Mg6AuAg (P4/mmm) by PET-OMat-S (machine-learned potential) -> energy of formation -0.22 eV per atom
TaCuAl (Amm2), at 4 gigapascals by r²SCAN -> volume 14.1 Å³ per atom
GeSi2O6 (C222), ε_biax = -1.5% in the (001) plane by GGA-PBEsol -> calculated smallest direct gap 4.619 eV
InGaSe2 (P-6m2) by GLLB-SC -> hole mass (harmonic mean over directions) 0.312 m_e
TaWC2 (R-3m) by LDA -> density of states within about 0.2 eV of the Fermi level 0.386 states/eV per atom, mean Fermi velocity 7.241 10⁵ m/s
ReSnS2Se2 (P3m1) by LDA (remark: doubtful: it includes the strain energy of another functional's geometry) -> energy of formation -0.15 eV per atom
MoVN2 (P4/mmm), at the lattice parameters of ZrVN2 by GGA-PBEsol (remark: doubtful) -> spin polarisation near the Fermi level 20.47 %, largest spin moment on one atom 1.005 μB
lead hafnium oxide (I4/m), ε_biax = +3% in the (001) plane by GGA-PBE -> hole mass (harmonic mean over directions) 1.138 m_e